Calculated properties

Within DFT-r2SCAN, Tl3ReO5 (space group R-3) is found to have a total magnetic moment per atom of 0.00 μB per atom.